Simulation summary

gallium monoarsenide, (Sn_{Ga}–H_{i}) defect complex by hybrid DFT (HSE06) (remark: shallow levels aren't counted) -> highest stable charge 2 e, lowest stable charge 0 e